DFT results

[PBEsol] Ti3GaC (P4/mbm): softest optical mode frequency at q = 0 (negative if unstable) = 96.87 cm⁻¹
[r2SCAN-L] monoclinic Hf₃Ir₄Ni₄Zr (Cm): density of electronic states g(E) within roughly 0.4 eV on either side of the Fermi level = 0.723 states/eV per atom
[r2SCAN+D3(BJ)] trigonal AlHSiSr (P3m1), (11-20) face, 4.2-Å-thick slab: γ_surf = 1.1 J/m²
[r2SCAN] rhombohedral C₄VWZr₂ (R3m): cell volume per atom = 11 Å^3/atom
[r2SCAN+SOC] tetragonal At₆Rb₂Te (I4/m) (remark: doubtful: it includes the strain energy of another functional's geometry): heat of formation = -0.7 eV/atom
[r2SCAN+SOC] orthorhombic PdTi₅ (Cmmm): density of electronic states g(E) within roughly 0.2 eV on either side of the Fermi level = 1.237 states/eV per atom
[HSE06@PBE] trigonal Mo₂S₂SeTe (P3m1), Te_{S}[0] center (site 2 of 2), 24 atoms per supercell: theoretical maximum bandgap in the neighbourhood of the Fermi energy = 0.859 eV, theoretical energy of the lowest unoccupied state relative to the highest occupied state = 0.859 eV
[PBEsol] tetragonal F₂Ra₂Te (I4/mmm), As_{Te} center, substituted fraction x = 1/5 (remark: doubtful: the cell's symmetry or starting geometry may have kept it from a lower structure): energy of substitution = 2.5 eV